{"formula": "MgSnTe2", "sg": "P3m1", "case": "at 300 K", "xc": "r²SCAN+rVV10", "100 × F_cubic/F_harmonic at classical thermal displacements": 24, "percentage contribution of four-phonon processes to the scattering of heat-carrying phonons": 15, "percentage of lattice thermal conductivity from wave-like tunnelling": 3}
{"formula": "CuGa₅Se₈", "sg": "P-42m", "case": "at T = 300 K", "xc": "r²SCAN", "100 × F_cubic/F_harmonic at classical thermal displacements": 18, "percentage contribution of four-phonon processes to the scattering of heat-carrying phonons": 10, "percentage of lattice thermal conductivity from wave-like tunnelling": 2}
{"formula": "RbLaSi(CN₂)₄", "sg": "I-4", "xc": "r²SCAN", "mean on-site force constant Φii of Rb [N/m]": 12, "mean on-site force constant Φii of La [N/m]": 186, "mean on-site force constant Φii of Si [N/m]": 613, "mean on-site force constant Φii of C [N/m]": 920, "mean on-site force constant Φii of N [N/m]": 554}
{"formula": "Pt₂GeO₆", "sg": "C2/m", "case": "valence-band holes", "xc": "r²SCAN with spin–orbit coupling", "thermoelectric power at 600 K and a carrier density of 1e+18 cm⁻³ [uV/K]": 774, "thermoelectric power at 600 K and a carrier density of 1e+19 cm⁻³ [uV/K]": 576, "thermoelectric power at 600 K and a carrier density of 1e+20 cm⁻³ [uV/K]": 378, "thermoelectric power at 600 K and a carrier density of 1e+21 cm⁻³ [uV/K]": 186}